Crystal, Space group, System, Theory, E_vac − E_CBM [eV]
Hf2TiS5Se, Cm, "sheet, 2 layers", HSE06+D3, 5.25